{"compound": "gaseous Mn(OH)2", "system": "name: dihydroxomanganese", "method": "CCSD(T)//ωB97X-D3(BJ)", "remark": "not checked against measurements", "adiabatic ionization energy [eV]": 9.41}
{"compound": "gaseous Ni(NH3)", "system": "name: amminenickel", "method": "CCSD(T)//ωB97X-D3(BJ)", "remark": "not checked against measurements; a ground state's spin is unsure", "adiabatic ionization energy [eV]": 5.76, "AEA (anion consists of loosely bound fragments) [eV]": 0.62}
{"compound": "gaseous TiI3", "system": "name: titanium triiodide", "method": "ωB97M-V//ωB97X-D3(BJ)", "remark": "not checked against measurements; unsure, as CCSD(T) disagrees", "adiabatic ionization energy [eV]": 8.62, "electron affinity (adiabatic) [eV]": 2.84}
{"compound": "gaseous C7H5N2 (SMILES N#Cc1ccc([NH])cc1)", "method": "ωB97M-V//ωB97X-D3(BJ)", "remark": "not checked against measurements", "adiabatic ionization energy [eV]": 8.54}
{"compound": "gaseous HOBB(OH)2", "method": "ωB97M-V//ωB97X-D3(BJ)", "remark": "not checked against measurements; a structure keeps a stray imaginary mode", "adiabatic ionization energy [eV]": 6.02}
{"compound": "gaseous Sn(O)H", "system": "name: hydridooxotin", "method": "ωB97M-V//ωB97X-D3(BJ)", "remark": "not checked against measurements", "AIE (cation rearranges) [eV]": 4.66, "electron affinity at the fixed neutral geometry [eV]": 2.15, "electron affinity (adiabatic) [eV]": 2.28, "vertical detachment energy of the anion [eV]": 2.36}
{"compound": "gaseous GeS", "system": "name: germanium monosulfide", "method": "B2GP-PLYP-D3(BJ)//ωB97X-D3(BJ)", "remark": "not checked against measurements", "adiabatic ionization energy [eV]": 9.93, "electron affinity at the fixed neutral geometry [eV]": 0.42, "electron affinity (adiabatic) [eV]": 0.58, "vertical detachment energy of the anion [eV]": 0.64}
{"compound": "gaseous HOCH2CH2O", "method": "ωB97M-V//ωB97X-D3(BJ)", "remark": "not checked against measurements", "AIE (cation rearranges) [eV]": 6.44}